Computed values

compound; space group; case; experiment; method; cohesive energy [eV per atom]
α-CoI2; -; -; cohesive energy 2.52 eV per atom (heats of formation); r2SCAN; 2.67
NiWO4; P2/c; -; -; r2SCAN; 5.99
Ta5Ge3; I4/mcm, #140; with r2SCAN cell and atomic positions; -; RPA; 6.92
211 MAX phase Nb2AlC; -; -; -; r2SCAN+rVV10; 6.85
CoGa2O4; Imma, #74; -; -; r2SCAN+rVV10; 5.08
EuB6; Pm-3m, #221; -; -; r2SCAN; 6.17
cubic BaF2; -; -; cohesive energy 366.7 kcal/mol, or 5.301 eV per atom; r2SCAN; 5.45
K2O2; Cmce, #64; -; -; r2SCAN+rVV10; 3.11
Ag2WO4; Pnn2, #34; -; -; r2SCAN; 4.97
cubic perovskite CsCaCl3; Pm-3m; -; -; r2SCAN; 3.94
Tl2TeBr6; P4/mnc; -; -; r2SCAN; 2.30
spinel CuRh2S4; -; -; -; r2SCAN; 4.36
GdPdBi; F-43m; -; -; r2SCAN; 4.48
rock-salt LiBr; -; with r2SCAN cell and atomic positions; cohesive energy 149 kcal/mol, or 3.231 eV per atom; AFQMC; 3.32
vacancy-ordered double perovskite Cs2SnBr6; Fm-3m, #225; -; -; r2SCAN; 2.84
K2ZnSn2Se6; P4/ncc, #130; -; -; r2SCAN; 3.12
GdPt2; Fd-3m; -; -; r2SCAN; 6.26
rock-salt SrS; -; geometry from r2SCAN plus rVV10 nonlocal correlation; cohesive energy 212 kcal/mol (0 K); AFQMC; 4.83
C15 YFe2; Fd-3m, #227; -; -; r2SCAN+rVV10; 4.69
BaY2ZnO5; Pnma, #62; -; -; r2SCAN+rVV10; 6.21
Sr2(VO)3(SeO3)5; Pnma, #62; -; -; r2SCAN; 4.75
tetragonal BaC2; -; with r2SCAN cell and atomic positions; -; AFQMC; 5.78
downeyite (SeO2); -; geometry from r2SCAN plus rVV10 nonlocal correlation; -; RPA; 3.18
wurtzite-stannite Cu2CdGeS4; Pmn21; -; -; r2SCAN; 3.58